First-principles data

Within HSE06 hybrid DFT, the magnesium-calcium pair (MgAl–CaAl) in wurtzite aluminum nitride (charge -1, spin 1/2, about Cs symmetry, nucleus: Al with 4 N at 1.88 to 1.90 Å, 3.22 Å from the atom with the most spin) (remark: the isotropic part lacks core polarization) is found to have an isotropic component of the aluminum-27 hyperfine interaction of 1.19 MHz and a ²⁷Al anisotropic hyperfine constant b (A∥ = a + 2b) of 0.67 MHz.

Within DD-PBE0 on HSE06 geometries, F on O's site next to N on O's site in θ-Al2O3 [C2/m] (charge -1, spin 1/2, on the O site with 3 Al at a mean 1.83 Å and the O site with 4 Al at a mean 1.93 Å, about C1 symmetry, nucleus: Al with 3 O at 1.77 to 1.80 Å and 1 F at 1.82 Å, with the most spin) (remark: this charge is never the stable one; the isotropic part lacks core polarization) is found to have an isotropic component of the aluminum-27 hyperfine interaction of 494 MHz and a ²⁷Al anisotropic hyperfine constant b (A∥ = a + 2b) of 24.9 MHz.